DFT results

According to r²SCAN-D4//ωB97X-D3(BJ), the gas-phase dissociative ionization e⁻ + BMe2(NMe3) → BMe(NMe3)⁺ + CH3 + 2 e⁻ (remark: not checked against measurements) has a 0 K thermochemical threshold energy of 8.75 eV.